Computed values

| compound | space group | system | theory | length of lattice vector a [angstrom] | b lattice parameter [angstrom] | unit-cell parameter c [angstrom] | volumetric mass density [g/cc] | average distance from each atom to its closest neighbor [angstrom] | smallest first-neighbour distance of selenium [angstrom] | measured |
|---|---|---|---|---|---|---|---|---|---|---|
| yttrium copper selenide YCuSe2 | No. 14 | +3% biaxial strain in the (100) plane | PBEsol | 6.252 | 7.442 | 7.187 | 6.192 | 2.528 | 2.404 | unstrained YCuSe2 (trigonal, P-3): density 5.57 g/cm³ (X-ray) |